DFT results

## RbNa2TeF (P4/mmm)
HLE17 results
calculated bandgap energy: 2.28 eV

## Sr2AsBr (R-3m), biaxially strained by +1.2% in the (0001) plane
WC results
calculated bandgap energy: 1.52 eV

## GeSi7 (I-42m)
HSE06 hybrid DFT results
calculated bandgap energy: 1.08 eV

## SrAg2GeS2Se2 (C2)
DD-RSH-CAM results
calculated bandgap energy: 1.50 eV